compound	symmetry	system	functional	remark	result
InAs	F-43m	Zr on In's site at the intrinsic stacking fault on (111), charge +1	r2SCAN (VASP)	-	QTAIM charge of Zr in the site adjacent to the fault plane 1.8 e; distance from Zr on the site closest to the fault plane to its nearest As neighbor 2.616 angstrom; off-center displacement of Zr at the site closest to the fault plane 0.02 angstrom; Bader charge of Zr far from the fault 1.8 e; minimum Zr–As distance far from the fault plane 2.620 angstrom; distance of the Zr atom from its ideal site in the bulk-like region far from the fault 0.00 angstrom
amorphous 1:1:2 indium-gallium-zinc oxide	-	Ga atom (neighbours O at 1.84, 1.85 and 1.93 Å; nearest metal Ga at 2.99 Å; 1.6 Å from the defect) with the most spin in its sphere at an O vacancy (charge +1; the missing O was bonded to 1 In, 1 Ga and 1 Zn; nearest metals Ga at 1.6 Å, In at 2.0 Å, Zn at 2.4 Å, Zn at 3.2 Å and Zn at 3.3 Å)	HSE06 on r2SCAN geometries	a learned potential made the glass; this form is never the stable one in HSE06	s-orbital spin population in the atom's PAW sphere 0.100 electrons; p contribution to the atom's net spin in its projector augmented-wave (PAW) sphere 0.105 electrons; net spin of d character in the atom's projector augmented-wave sphere 0.006 electrons
initially bare β-Si3N4(10-10), after replacing 2.3 N per nm² by 3 Cl each	-	removal of one surface atom as SiCl4(g), 1.32 nm² cell	HSE06//r2SCAN+rVV10	not checked against measurements; a rebuilt layer, which a real surface needn't reach; an upper bound	ΔE_removal at the most favorable site found, with any ligands drawn from the surface 7.11 eV
amorphous ternary oxide containing gallium and zinc in a mole ratio of 5 to 1	-	H atom (of a hydroxyl; nearest O at 0.964 and 2.08 Å; its O has Ga at 1.88 Å (which has 5 O), Zn at 2.20 Å (5 O)) at interstitial H (charge -1; as a hydroxyl; nearest metals Ga at 2.6 Å, Zn at 2.7 Å, Ga at 3.1 Å, Ga at 3.2 Å and Ga at 3.3 Å)	LAK on r2SCAN geometries	such values missed their lab check, which had only other elements; a learned potential made the glass; metals trap two of the electrons, and in HSE06 such forms are almost never as stable as charge +1; includes a lasting rearrangement of the glass	²H C_Q 0.301 MHz; η (EFG) 0.02
bare CoSi2(111) slab whose topmost trilayer is Si–Co–Si	-	surface Si atom (bonded to 3 Co and 3 Si, and to F of the adsorbate; 0.1 Å below the adsorbate-free surface's top heavy atom) beside adsorbed atomic F, coverage 0.91 × 10¹⁴ cm⁻²	r2SCAN on r2SCAN+rVV10 geometries	-	initial-state Bader charge of Si (no core hole) 1.18 e; Bader charge on Si in the core-hole state, including the charge of the hole 0.41 e
reaction Sc(MeCp)3(g) + 3/2 [AlCl3]2(g) + 3 H2(g) → Al3Sc(s) + 3 cyclo[C(CH2)CHCHCHCH](g) + 9 HCl(g)	-	-	rev-vdW-DF2	this method missed its lab check, putting depositions too far uphill	reaction energy (electronic) 16.31 eV; ΔG at 200 °C with each gas at 1 bar 11.21 eV; ΔG at 300 °C with each gas at 1 bar 10.26 eV; ΔG at 400 °C with each gas at 1 bar 9.32 eV
polar orthorhombic ZrO2	-	Zr-site Ru	r2SCAN with HSE06 band edges	less sure for a partly filled d or f shell; the host's gap may be too narrow	E(1-/2-) - E_VBM 3.76 eV; E_CBM - E(1-/2-) 1.74 eV; E(2-/4-) - E_VBM 4.41 eV; E_CBM - E(2-/4-) 1.09 eV
F-terminated Si(100)-(2×1) (one F per dimer atom)	-	Si atom (bonded to 3 C and N) of intact adsorbed SiMe3(NMe2), coverage 0.85 × 10¹⁴ cm⁻²	r2SCAN on r2SCAN+rVV10 geometries	-	initial-state Bader charge of Si (no core hole) 2.83 e; Bader charge on Si in the core-hole state, including the charge of the hole 1.94 e; Bader electrons gained by the adsorbate upon core-hole creation (overestimates the charge transfer) 0.14
wurtzite InN	P63mc	Co on In's site	DD-RSH-CAM	this method missed its lab check	only stable charge state q 0.00 e
amorphous 2:1:1 indium-gallium-zinc oxide	-	In atom (bonded to 5 O; 2.43 Å from the defect) at interstitial H (charge +1; as a hydroxyl; nearest metals In at 2.4 Å, In at 2.5 Å, Ga at 2.6 Å, In at 2.8 Å and In at 3.0 Å)	HSE06 on r2SCAN geometries	such values missed their lab check, which had only other elements; a learned potential made the glass	¹¹⁵In nuclear quadrupole coupling constant (C_Q) 240 MHz
amorphous ternary oxide containing gallium and zinc in a mole ratio of 1 to 1	-	Ga atom (bonded to 4 O; 3.51 Å from the defect) at an O vacancy holding two H (charge 0; as two H on metals; the missing O was bonded to 2 Ga and 1 Zn; nearest metals Ga at 1.8 Å, Zn at 1.9 Å, Ga at 2.2 Å, Zn at 3.2 Å and Ga at 3.2 Å)	r²SCAN	such values missed their lab check; a learned potential made the glass	C_Q(⁷¹Ga) -9.8 MHz; η (EFG) 0.82
gas-phase reaction BBr3 → BBr2 + Br	-	-	a collision-limit estimate on r2SCAN-D4//PBE0-D3(BJ)	not checked against measurements	maximum possible log10 k∞ at 200 °C, k∞ in s⁻¹ -26.7; maximum possible log10 k∞ at 300 °C, k∞ in s⁻¹ -19.0; maximum possible log10 k∞ at 400 °C, k∞ in s⁻¹ -13.7